Computed values

## gas-phase reaction TeClBr → TeCl + Br
a collision-limit estimate on PBE0-D3(BJ) results
remark: not checked against measurements; spin-orbit coupling is treated only roughly
upper limit of log10 k∞ (k∞ in s⁻¹) at 200 °C: -7.6
upper limit of log10 k∞ (k∞ in s⁻¹) at 300 °C: -3.6
upper limit of log10 k∞ (k∞ in s⁻¹) at 400 °C: -0.8

## gas-phase reaction BH3(NH3) → BH3 + NH3
a collision-limit estimate on PBE0-D3(BJ) results
remark: not checked against measurements
upper limit of log10 k∞ (k∞ in s⁻¹) at 200 °C: 3.1
upper limit of log10 k∞ (k∞ in s⁻¹) at 300 °C: 5.6
upper limit of log10 k∞ (k∞ in s⁻¹) at 400 °C: 7.3

## gas-phase reaction MoCl5(NH2) → MoCl5 + NH2
a collision-limit estimate on ωB97M(2)//PBE0-D3(BJ) results
remark: not checked against measurements
upper limit of log10 k∞ (k∞ in s⁻¹) at 200 °C: 0.4
upper limit of log10 k∞ (k∞ in s⁻¹) at 300 °C: 3.5
upper limit of log10 k∞ (k∞ in s⁻¹) at 400 °C: 5.7

## gas-phase reaction GaMeF2 → GaMeF + F
a collision-limit estimate on ωB97M(2)//PBE0-D3(BJ) results
remark: not checked against measurements
upper limit of log10 k∞ (k∞ in s⁻¹) at 200 °C: -41.8
upper limit of log10 k∞ (k∞ in s⁻¹) at 300 °C: -31.5
upper limit of log10 k∞ (k∞ in s⁻¹) at 400 °C: -24.3

## the gas-phase reaction HfMeCl3 → HfMeCl2 + Cl
a collision-limit estimate on r2SCAN-D4//PBE0-D3(BJ) results
remark: not checked against measurements
upper limit of log10 k∞ (k∞ in s⁻¹) at 200 °C: -40.0
upper limit of log10 k∞ (k∞ in s⁻¹) at 300 °C: -29.9
upper limit of log10 k∞ (k∞ in s⁻¹) at 400 °C: -22.9

## gas-phase reaction Ga(NEt2)3 → Ga(NEt2)2 + NEt2
a collision-limit estimate on ωB97M-V//PBE0-D3(BJ) results
remark: not checked against measurements
upper limit of log10 k∞ (k∞ in s⁻¹) at 200 °C: -13.3
upper limit of log10 k∞ (k∞ in s⁻¹) at 300 °C: -7.4
upper limit of log10 k∞ (k∞ in s⁻¹) at 400 °C: -3.2

## gas-phase reaction RuCpMe(CO)2 → RuCpMe(CO) + CO
a collision-limit estimate on ωB97M(2)//PBE0-D3(BJ) results
remark: not checked against measurements
upper limit of log10 k∞ (k∞ in s⁻¹) at 200 °C: -4.7
upper limit of log10 k∞ (k∞ in s⁻¹) at 300 °C: -0.7
upper limit of log10 k∞ (k∞ in s⁻¹) at 400 °C: 2.2

## gas-phase reaction [GaCl2(NEtMe)]2 → 2 GaCl2(NEtMe)
a collision-limit estimate on CCSD(T)//PBE0-D3(BJ) results
remark: not checked against measurements
upper limit of log10 k∞ (k∞ in s⁻¹) at 200 °C: -5.7
upper limit of log10 k∞ (k∞ in s⁻¹) at 300 °C: -1.0
upper limit of log10 k∞ (k∞ in s⁻¹) at 400 °C: 2.3

## the gas-phase reaction Pd(hfac)2 → Pd(hfac) + hfac, hfac: hexafluoroacetylacetonato
a collision-limit estimate on ωB97M(2)//PBE0-D3(BJ) results
remark: not checked against measurements; the functionals disagree widely
upper limit of log10 k∞ (k∞ in s⁻¹) at 200 °C: -16.9
upper limit of log10 k∞ (k∞ in s⁻¹) at 300 °C: -9.9
upper limit of log10 k∞ (k∞ in s⁻¹) at 400 °C: -5.1

## the gas-phase reaction [SrEt2]2 → 2 SrEt2
a collision-limit estimate on ωB97M-V//PBE0-D3(BJ) results
remark: not checked against measurements
upper limit of log10 k∞ (k∞ in s⁻¹) at 200 °C: -7.6
upper limit of log10 k∞ (k∞ in s⁻¹) at 300 °C: -3.1
upper limit of log10 k∞ (k∞ in s⁻¹) at 400 °C: 0.1

## the gas-phase reaction PdBr → Pd + Br
a collision-limit estimate on CCSD(T)//PBE0-D3(BJ) results
remark: not checked against measurements
upper limit of log10 k∞ (k∞ in s⁻¹) at 200 °C: -11.9
upper limit of log10 k∞ (k∞ in s⁻¹) at 300 °C: -7.4
upper limit of log10 k∞ (k∞ in s⁻¹) at 400 °C: -4.3

## gas-phase reaction AsPhCl2 → AsCl2 + Ph
a collision-limit estimate on ωB97M(2)//PBE0-D3(BJ) results
remark: not checked against measurements
upper limit of log10 k∞ (k∞ in s⁻¹) at 200 °C: -15.1
upper limit of log10 k∞ (k∞ in s⁻¹) at 300 °C: -9.1
upper limit of log10 k∞ (k∞ in s⁻¹) at 400 °C: -4.9